MnP-type molybdenum monoarsenide, under biaxial strain of -2% in the (001) plane | LDA | average DOS within approximately ±0.2 eV of the Fermi level 0.594 states/eV per atom